First-principles data

| formula | space group | system | theory | remark | result | observed |
|---|---|---|---|---|---|---|
| Ta<sub>2</sub>NbWC<sub>2</sub> | P3m1 | neutral W self-interstitial (W<sub>i</sub>), 24-site supercell, all Δμ = 0 relative to the elemental phases | DFT-PBEsol | - | formation energy 8.51 eV | - |
| TiRu<sub>2</sub>Ni<sub>3</sub>Al<sub>4</sub> | P4mm | (110) slab, thickness t = 6.3 Å | DFT (r2SCAN) | - | mean distance to the nearest neighbour 2.474 Å; distance between the film's outermost nuclei 4.466 Å; shortest distance between two atoms 2.348 Å | - |
| Pd<sub>2</sub>CuSn | P4/mmm | - | DFT-PBEsol | - | density of states within about 0.4 eV of the Fermi level 0.399 states/eV per atom | - |
| half-Heusler HfRuSb | - | (110) slab, thickness t = 8.8 Å | HISS | doubtful: it includes the strain energy of another functional's geometry | surface energy 1.58 J/m2 | - |
| Mn<sub>2</sub>InTaO<sub>6</sub> | R3 | - | evGW@r²SCAN | - | calculated widest gap near the Fermi level 4.306 eV; calculated gap between filled and empty levels 4.306 eV | - |
| PtCu3Zn | C2/m | (100) surface, 8.2 Å film | HSEsol | - | density of states within about 0.2 eV of the Fermi level 0.232 states/eV per atom | - |
| In<sub>3</sub>Sn<sub>5</sub> | Pmmm | neutral Sn self-interstitial (Sn<sub>i</sub>), 32-site supercell, μ_Sn at the Sn-rich limit | BEEF-vdW | doubtful: it includes the strain energy of another functional's geometry | formation energy 2.19 eV | - |
| Ag<sub>2</sub>Cr<sub>3</sub>TaS<sub>8</sub> | R-3m | neutral Cr vacancy (V<sub>Cr</sub>), 28 atoms per supercell | DFT (r2SCAN) | doubtful: the moment doesn't fit the electron count, so bands are partly filled on this k-mesh | net spin moment of the cell 12.17 μB; largest spin moment on one atom 2.910 μB | - |
| YNiAu | P2<sub>1</sub>/c | substitutional In impurity at the Au site (In<sub>Au</sub>), site fraction 1/8 | DFT (r2SCAN) | - | density of states within about 0.4 eV of the Fermi level 0.645 states/eV per atom | - |
| RbMnI3 | P-1 | neutral I vacancy (2-fold site), 30-atom cell, from the pure elements | DFT-PBEsol | - | formation energy 2.85 eV | - |
| LiAgPb<sub>2</sub>Te<sub>2</sub>F<sub>2</sub> | P-4m2 | - | PET-MAD-S 1.6 (machine-learned potential) | - | volume 22.5 Å³/atom | - |
| MgMnPd<sub>6</sub> | I4mm | (100) slab, thickness t = 5.8 Å | DFT-PBEsol | - | surface energy 1.81 J/m2 | - |
| Sc<sub>2</sub>ZrGaN | P4/mmm | neutral Sc vacancy (V<sub>Sc</sub>), 30-site supercell, all Δμ = 0 relative to the elemental phases | PET-OMAD-S (machine-learned potential) | - | formation energy 2.06 eV | - |
| cubic CsMnCl<sub>3</sub> | - | neutral Cl on the Mn site (Cl<sub>Mn</sub>), 30-site supercell, all Δμ = 0 relative to the elemental phases | r²SCAN+rVV10 | doubtful: it includes the strain energy of another functional's geometry | formation energy 4.95 eV | - |
| HfPt2SSe5 | P3m1 | Te substituting for Se (site 5 of 5), 1 in 20 | DFT (LDA) | doubtful: it includes the strain energy of another functional's geometry | substitution energy 0.88 eV | - |
| BaCa<sub>3</sub>Pd<sub>8</sub> | P3m1 | - | DFT (r2SCAN) | - | density of states within about 0.4 eV of the Fermi level 0.351 states/eV per atom | - |
| WMo<sub>9</sub>Ge<sub>6</sub> | C2 | neutral W on the Ge site (W<sub>Ge</sub>) (next to 9 Mo and 1 W), 32-site supercell, all Δμ = 0 relative to the elemental phases | DFT (r2SCAN) | - | formation energy 1.14 eV | - |
| RuCoGaGe | F-43m | (110) slab, thickness t = 8.3 Å | hybrid DFT (HSE06) | - | work function 4.88 eV | - |
| Mg<sub>3</sub>Cd<sub>4</sub>ZnO<sub>8</sub> | Pmm2 | neutral Mg vacancy (V<sub>Mg</sub>) (site 2 of 2), 32 atoms per supercell | DFT (r2SCAN) | - | net spin moment of the cell 1.979 μB; largest spin moment on one atom 0.229 μB | - |
| AuCuSi | F-43m | (110) slab, thickness t = 6.1 Å | DFT (r2SCAN) | - | mean distance to the nearest neighbour 2.431 Å; distance between the film's outermost nuclei 4.223 Å; shortest distance between two atoms 2.380 Å | - |
| Cr<sub>2</sub>Co<sub>3</sub>Ni<sub>3</sub>S<sub>8</sub> | F222 | - | DFT-PBEsol | - | formation energy -0.57 eV/atom | - |
| Rb<sub>3</sub>PtH<sub>5</sub> | P4/mbm | substitutional Au impurity at the Pt site (Au<sub>Pt</sub>), site fraction 1/4 | revTPSS | doubtful: it includes the strain energy of another functional's geometry | substitution energy 2.24 eV | - |
| SrNi<sub>2</sub>Ga<sub>2</sub> | - | film with its surfaces parallel to the (101) planes, approximately 12 Å thick, indexed in the unit cell of the ordered structure | hybrid DFT (HSE06) | - | density of states within about 0.2 eV of the Fermi level 0.413 states/eV per atom | - |
| ZnSe | Cmc21 | - | DFT (r2SCAN) | - | lattice constant a 4.001 Å; lattice constant b 6.926 Å; lattice constant c 6.571 Å; density 5.266 g/cm³; mean distance to the nearest neighbour 2.453 Å; mean distance from Zn to its 4 nearest neighbours 2.454 Å | ZnSe (F-43m): density = 5.26 g/cm³ (theoretical density) |
| cobaltite (CoAsS) | - | (010) slab, thickness t = 5.5 Å | MACE-MPA-0 (machine-learned potential) | - | surface energy 1.18 J/m2 | - |
| Ba<sub>2</sub>LaPd<sub>4</sub>Sn<sub>3</sub> | C222 | - | DFT-PBEsol | - | density of states within about 0.4 eV of the Fermi level 0.621 states/eV per atom | - |
| NbVMo<sub>2</sub>B<sub>4</sub> | Amm2 | - | DFT-PBEsol | - | bulk modulus 305 GPa | - |
| AgZn3InS5 | P1 | Mg substituting for Zn (site 1 of 6), 1 in 12 | DFT-PBEsol | - | calculated widest gap near the Fermi level 1.234 eV; calculated gap between filled and empty levels 1.234 eV | - |
| Ti3Pt | Pm-3n | V substituting for Ti, 1 in 24 | PET-OMAD-S (machine-learned potential) | - | substitution energy 0.30 eV | - |
| Zr<sub>2</sub>AuAg | I4/mmm | - | DFT-PBEsol | - | density of states within about 0.2 eV of the Fermi level 0.992 states/eV per atom; mean Fermi velocity 5.203 10⁵ m/s; shear modulus (Hill average) 37.16 GPa; Young's modulus (Hill average) 101.8 GPa; elastic constant C11 154.2 GPa; elastic constant C12 99.89 GPa | - |
| wurtsalt ZnZrN2 | P3m1 | (11-20) surface, 6.5 Å film | DFT (LDA) | - | electron affinity 2.66 eV | - |
| PdCrO<sub>4</sub> | I4<sub>1</sub>md | (110) slab, thickness t = 6.7 Å | DFT-PBEsol | - | magnetic moment 0.11 μB/atom | - |